First-principles data

Task: estimate the GW (G0W0 from r2SCAN) result for silicon incorporated on the tungsten sublattice (site 2 of 2) in gamma-WO3 (1 in 8).
Answer: theoretical largest energy gap near the Fermi level 1.516 eV and theoretical ε(lowest unoccupied) − ε(highest occupied) 1.516 eV
In experiments on WO3 (P21/c), the band gap is 2.8 eV (n-type).

Task: estimate the HSE06 result for a neutral Al vacancy (site 2 of 6) in GaAl3As4 (R3m) (48-atom cell).
Answer: theoretical largest energy gap near the Fermi level 1.054 eV and theoretical ε(lowest unoccupied) − ε(highest occupied) 0.000 eV
In experiments on undoped Ga0.25Al0.75As (alloy, F-43m), the band gap is 2.0 eV (300 K, indirect, Schottky barrier photoresponse).

Task: estimate the RS-DDH result for a neutral vacancy on the selenium sublattice (site 4 of 4) in BaGe3Se4 (Pm) (32-atom cell).
Answer: theoretical largest energy gap near the Fermi level 0.724 eV and theoretical ε(lowest unoccupied) − ε(highest occupied) 0.724 eV

Q: What does DD-RSH-CAM give for Zn2AlNO2 (Cmc21)?
A: The theoretical largest energy gap near the Fermi level is 4.499 eV and the theoretical ε(lowest unoccupied) − ε(highest occupied) is 4.499 eV.

Q: What does B1WC give for a neutral vacancy on the nitrogen sublattice (2-fold site) in BaN3Cl (P21/m) (30-atom cell)?
A: The theoretical largest energy gap near the Fermi level is 3.709 eV, the theoretical ε(lowest unoccupied) − ε(highest occupied) is 1.669 eV and the M_tot per cell is 1 μB.

Q: What does DD-r2SCANH give for neutral antisite gallium on the indium sublattice in ordered In0.5Ga0.5F3 (P-31c) (48-atom cell)?
A: The theoretical largest energy gap near the Fermi level is 10.40 eV and the theoretical ε(lowest unoccupied) − ε(highest occupied) is 10.40 eV.

Q: What does r2SCAN give for SrCaPb2Te4 (P2/m)?
A: The theoretical largest energy gap near the Fermi level is 1.902 eV and the theoretical ε(lowest unoccupied) − ε(highest occupied) is 1.902 eV.

Task: estimate the HSE06 result for cobalt incorporated on the copper sublattice in Cu2ZnSnSe4 (I-42m) (1 in 8) (remark: doubtful: the moment doesn't fit the electron count, so bands are partly filled on this k-mesh).
Answer: theoretical largest energy gap near the Fermi level 0.508 eV, theoretical ε(lowest unoccupied) − ε(highest occupied) 0.000 eV, M_tot per cell 2.75 μB and largest atomic spin magnetic moment 2.521 μB
As measured, undoped Cu2ZnSnSe4 (kesterite) has a band gap of 1.0 eV (direct).

Task: estimate the HSE12 result for hafnium incorporated on the magnesium sublattice (3-fold site) in Mg3BN3 (P63/mmc) (1 in 18) (remark: doubtful: the moment doesn't fit the electron count, so bands are partly filled on this k-mesh).
Answer: theoretical largest energy gap near the Fermi level 1.528 eV, theoretical ε(lowest unoccupied) − ε(highest occupied) 0.000 eV, M_tot per cell 1 μB and largest atomic spin magnetic moment 0.187 μB

Task: estimate the r2SCAN result for bismuth incorporated on the hafnium sublattice (site 2 of 3) in ordered Hf0.75Ti0.25S2 (P2) (1 in 6).
Answer: theoretical largest energy gap near the Fermi level 0.999 eV and theoretical ε(lowest unoccupied) − ε(highest occupied) 0.000 eV

Q: What does HSE06 give for a neutral vacancy on the oxygen sublattice (next to 2 Fe and 1 Zr) in Fe2ZrO5 (Cmcm) (48-atom cell) (remark: doubtful: a hybrid seldom loses a moment, so this one has probably kept a false state from its start)?
A: The theoretical largest energy gap near the Fermi level is 0.868 eV, the theoretical ε(lowest unoccupied) − ε(highest occupied) is 0.487 eV, the M_tot per cell is 0.000 μB and the largest atomic spin magnetic moment is 4.111 μB.

Q: What does GW (G0W0 from r2SCAN) give for MgSiO3 perovskite?
A: The theoretical largest energy gap near the Fermi level is 9.124 eV and the theoretical ε(lowest unoccupied) − ε(highest occupied) is 9.124 eV.
As measured, MgSiO3 (enstatite, Pbca) has a band gap of 8.8 eV (300 K, normal-incidence specular reflectance).

Task: estimate the DD-PBE0 result for neutral antisite tellurium on the selenium sublattice in Pb3SnSeTe3 (Pmm2) (32-atom cell).
Answer: theoretical largest energy gap near the Fermi level 0.424 eV and theoretical ε(lowest unoccupied) − ε(highest occupied) 0.424 eV

Q: What does LAK give for Bi substituting for Sb in RbSrSb (P4/nmm) (1 in 8)?
A: The theoretical largest energy gap near the Fermi level is 1.564 eV and the theoretical ε(lowest unoccupied) − ε(highest occupied) is 1.564 eV.

Task: estimate the HISS result for Cs2ZrSe3 (Cmcm).
Answer: theoretical largest energy gap near the Fermi level 2.586 eV and theoretical ε(lowest unoccupied) − ε(highest occupied) 2.586 eV

Task: estimate the HSE06 result for phosphorus incorporated on the sulfur sublattice in Li2PbSnS2Se2 (C2) (1 in 8).
Answer: theoretical largest energy gap near the Fermi level 1.331 eV, theoretical ε(lowest unoccupied) − ε(highest occupied) 0.831 eV, M_tot per cell 1 μB and largest atomic spin magnetic moment 0.443 μB

Task: estimate the DD-RSH-CAM result for ordered In0.25Al0.75P0.25As0.75 (Pmm2).
Answer: theoretical largest energy gap near the Fermi level 2.009 eV and theoretical ε(lowest unoccupied) − ε(highest occupied) 2.009 eV

Q: What does LDA give for tantalum incorporated on the zirconium sublattice in Ruddlesden-Popper Ba2ZrO4 (I4/mmm) (1 in 5)?
A: The theoretical largest energy gap near the Fermi level is 2.901 eV and the theoretical ε(lowest unoccupied) − ε(highest occupied) is 0.000 eV.

Task: estimate the DD-PBE0 result for neutral antisite iron on the aluminum sublattice in FeAlF6 (P-31c) (48-atom cell).
Answer: theoretical largest energy gap near the Fermi level 7.671 eV, theoretical ε(lowest unoccupied) − ε(highest occupied) 7.671 eV, M_tot per cell 35 μB and largest atomic spin magnetic moment 4.374 μB

Q: What does HSE06 give for silver incorporated on the tin sublattice in Sr3Sn2O7 (Cmcm) (1 in 8)?
A: The theoretical largest energy gap near the Fermi level is 1.771 eV, the theoretical ε(lowest unoccupied) − ε(highest occupied) is 1.330 eV, the M_tot per cell is 1 μB and the largest atomic spin magnetic moment is 0.362 μB.

Q: What does HSE06 give for Cd5HgSe5Te (Cm)?
A: The theoretical largest energy gap near the Fermi level is 1.018 eV and the theoretical ε(lowest unoccupied) − ε(highest occupied) is 1.018 eV.

Task: estimate the HSE06 result for aluminum incorporated on the thallium sublattice in HCuTlSeO5 (P21/m) (1 in 4) (remark: not the ground state; doubtful).
Answer: theoretical largest energy gap near the Fermi level 1.377 eV

Q: What does HSE06 give for a neutral vacancy on the sulfur sublattice (next to 3 Ag and 1 Nb) in ordered Ag3Ta0.5Nb0.5S4 (P-4m2) (32-atom cell)?
A: The theoretical largest energy gap near the Fermi level is 2.552 eV and the theoretical ε(lowest unoccupied) − ε(highest occupied) is 2.552 eV.

Q: What does HSE06 give for InGa6Sb7 (P1)?
A: The theoretical largest energy gap near the Fermi level is 0.637 eV and the theoretical ε(lowest unoccupied) − ε(highest occupied) is 0.637 eV.

Task: estimate the SCAN+rVV10 result for scandium incorporated on the strontium sublattice in perovskite SrHfS3 (1 in 8).
Answer: theoretical largest energy gap near the Fermi level 1.833 eV and theoretical ε(lowest unoccupied) − ε(highest occupied) 0.000 eV

Q: What does LDA give for gold incorporated on the silicon sublattice in Cu2CdSiS4 (Pmn21) (1 in 4)?
A: The theoretical largest energy gap near the Fermi level is 0.709 eV and the theoretical ε(lowest unoccupied) − ε(highest occupied) is 0.000 eV.
In the lab, undoped Cu2CdSiS4 (orthorhombic, Pmn21) shows a band gap of 2.45 eV.

Task: estimate the SCAN+rVV10 result for SiC2N4 (Pn-3m).
Answer: theoretical largest energy gap near the Fermi level 4.772 eV and theoretical ε(lowest unoccupied) − ε(highest occupied) 4.772 eV

Task: estimate the r2SCAN+rVV10 result for silver incorporated on the gold sublattice in ScAuSnS2Se (Cmcm) (1 in 6) (remark: doubtful: the cells may differ in a second way, such as a distortion that only some of them made, so their differences needn't come from the stated change).
Answer: theoretical largest energy gap near the Fermi level 0.511 eV and theoretical ε(lowest unoccupied) − ε(highest occupied) 0.511 eV

Task: estimate the DD-r2SCANH result for YBiO2I2 (P4mm).
Answer: theoretical largest energy gap near the Fermi level 3.182 eV and theoretical ε(lowest unoccupied) − ε(highest occupied) 3.182 eV

Task: estimate the HSE06 result for HgZn2S2Te (P3m1).
Answer: theoretical largest energy gap near the Fermi level 0.764 eV and theoretical ε(lowest unoccupied) − ε(highest occupied) 0.764 eV

Q: What does PBEsol give for MgBiO3 (R3)?
A: The theoretical largest energy gap near the Fermi level is 0.887 eV and the theoretical ε(lowest unoccupied) − ε(highest occupied) is 0.887 eV.

Task: estimate the HSE06 result for Ba2VPO7 (Cm).
Answer: theoretical largest energy gap near the Fermi level 5.045 eV and theoretical ε(lowest unoccupied) − ε(highest occupied) 5.045 eV